Calculated properties

- Im-3m molybdenum (111) on R-3 zinc metagermanate (0001): r2SCAN+rVV10 shortest distance across 2.12 Å, interface dipole 0.174 eV
- P63/mmc Ti2GaC(0001) on P-31m CaSb2O6(10-11): r2SCAN+rVV10 shortest distance across 1.84 Å, interface dipole 0.0955 eV
- Pnnm Ti2Se (010) on Pm-3m cesium chloride (110): r2SCAN+rVV10 shortest distance across 2.51 Å
- P6/mmm zirconium diboride (11-20) on I4/mmm dysprosium oxytelluride (101): r2SCAN+rVV10 shortest distance across 2.20 Å, interface dipole 2.07 eV
- Pm-3m Pd3Sn(110) on Pnma Ca3AsN(100): r2SCAN+rVV10 shortest distance across 2.21 Å, interface dipole 2.61 eV
- I4/mmm ZrAl3(001) on F-43m BeSe(110): r2SCAN+rVV10 shortest distance across 2.56 Å, interface dipole -0.110 eV
- Fm-3m MgO(100) on Pn-3m SiC2N4(100): r2SCAN+rVV10 shortest distance across 1.67 Å, interface dipole -3.57 eV
- P63/mmc Ti2AlN (0001) on P42/mnm tin dioxide (100): r2SCAN+rVV10 shortest distance across 1.92 Å, interface dipole -1.04 eV
- Pnma sodium magnesium fluoride (010) on Cmc21 strontium bismuth tantalate (100): r2SCAN+rVV10 shortest distance across 2.01 Å
- Cmc21 barium zinc fluoride (010) on F-43m silicon carbide (100): r2SCAN+rVV10 shortest distance across 1.67 Å
- P6/mmm FeSn(0001) on P-3m1 SrMg2Sb2(0001): r2SCAN+rVV10 shortest distance across 2.69 Å, interface dipole 1.70 eV
- F-43m zinc telluride (111)B on R-3m boron (10-11): r2SCAN+rVV10 shortest distance across 2.01 Å, interface dipole 0.133 eV
- P63/mmc cadmium (0001) on Fm-3m cadmium fluoride (111): r2SCAN+rVV10 shortest distance across 2.52 Å, interface dipole -0.656 eV
- Fm-3m Co2MnSi(111) on Fm-3m CaF2(111): r2SCAN+rVV10 shortest distance across 2.06 Å, interface dipole 1.15 eV
- P42/nmc ZrO2(100) on Fd-3m C(110), fit 3: r2SCAN+rVV10 shortest distance across 1.49 Å
- Fm-3m titanium nitride (100) on P4/nmm praseodymium oxybromide (001): r2SCAN+rVV10 shortest distance across 2.92 Å, interface dipole -0.215 eV
- I41md tantalum arsenide (103) on P21/c lanthanum oxyorthosilicate (100): r2SCAN+rVV10 shortest distance across 2.06 Å, interface dipole 2.64 eV
- Pm-3m ScPt3 (100) on P42/mmc platinum(II) sulfide (112): r2SCAN+rVV10 shortest distance across 2.26 Å, interface dipole -0.584 eV
- P21/m hafnium tritelluride (001) on P4/nmm tungsten trioxide (001): r2SCAN+rVV10 shortest distance across 3.12 Å, interface dipole -1.90 eV
- I4/mmm indium (101) on Fm-3m calcium sulfide (100): r2SCAN+rVV10 shortest distance across 2.94 Å, interface dipole 1.01 eV
- P-3m1 Sb2Te (0001) on C2/m HgCdO2 (010): r2SCAN+rVV10 shortest distance across 2.09 Å, interface dipole 0.136 eV
- I4/mmm zirconium dihydride (101) on Fm-3m cadmium fluoride (111): r2SCAN+rVV10 shortest distance across 2.11 Å, interface dipole -0.524 eV
- Fm-3m platinum (100) on P42/nmc zirconia (001), lattice match 2: r2SCAN+rVV10 shortest distance across 2.01 Å, interface dipole 0.539 eV
- P-3m1 palladium ditelluride (0001) on P63/mmc molybdenum ditelluride (0001): r2SCAN+rVV10 shortest distance across 3.66 Å, interface dipole 0.320 eV
- Fm-3m gold (110) on Pm-3m barium stannate (110), lattice match 2: r2SCAN+rVV10 shortest distance across 2.07 Å, interface dipole -0.174 eV
- Im-3m Fe(100) on Cmcm Sr3Sn2O7(100): r2SCAN+rVV10 shortest distance across 2.02 Å, interface dipole 2.55 eV
- Fm-3m Pt(110) on F-43m ZnSe(110): r2SCAN+rVV10 shortest distance across 2.40 Å, interface dipole 0.364 eV
- Fm-3m VN(100) on F-43m YPtSb(100): r2SCAN+rVV10 shortest distance across 2.03 Å, interface dipole -0.308 eV
- P63mc cadmium sulfide (11-20) on P3221 silica (01-11): r2SCAN+rVV10 shortest distance across 2.08 Å
- Im-3m Cr(100) on Pm-3m BaZrO3(100): r2SCAN+rVV10 shortest distance across 2.04 Å, interface dipole 1.61 eV
- P63/mcm Ta5N6 (0001) on P-31m strontium metaantimonate (11-20), lattice match 3: r2SCAN+rVV10 shortest distance across 1.82 Å, interface dipole -2.05 eV
- P63/mmc Ti3AlC2(0001) on Fm-3m CaS(100): r2SCAN+rVV10 shortest distance across 2.59 Å, interface dipole 2.60 eV